First-principles data

RPBE predicts that clean c-TaN(100) substrate, distorted, after H2S adsorption (adsorbed without dissociation, 0.65/nm²) (remark: the thin slab distorts; the surface is metastable, as it has a lower form; at best metastable, as a reacted form is lower in r2SCAN+rVV10) has a shortest interfacial S-Ta bond, adsorbate S to substrate Ta of 2.73 angstrom.